{"compound": "SiGe", "space_group": "P-6m2", "system": "+1.5% biaxial strain in the (10-10) plane", "observed": "Si0.5Ge0.5 (alloy, amorphous): optical gap = 1.43 eV (film, hydrogenated a-Si,Ge:H, about 50 at.% Ge, magnetron sputtered, Tauc plot)", "method": "evGW0@r2SCAN", "calculated band gap Eg [eV]": 0.82}
{"compound": "trigonal Sn₂Cd₄SeTe₅", "space_group": "P3m1", "method": "PBEsol", "formation energy per atom [eV per atom]": -0.31}
{"compound": "NiHgF6", "space_group": "R-3", "method": "r2SCAN", "formation energy per atom [eV per atom]": -1.67}
{"compound": "tetragonal PbZnTe₂", "space_group": "P4/mmm", "method": "optB88-vdW", "θD from the mean sound velocity [K]": 188.7}